Crystal & Symmetry & Case & Method & Work function [eV] \\
\hline
BaLa2Zn3 & P4/mmm & (110) surface, 5.3 Å film & optB88-vdW & 1.8 \\